DFT results

With PBEsol, we obtain for HgCd₂Te₃ (space group P3m1, #156) (remark: doubtful) a G_VRH of 11.18 GPa, an aggregate Young's modulus Y (VRH) of 30.69 GPa, a C11 of 58.80 GPa, a C12 of 35.48 GPa, a C13 of 27.30 GPa and a C33 of 65.36 GPa. Calculations on AgCuHgI4 (space group P222) with PBE yield a formation energy from the elements of -0.37 eV/atom.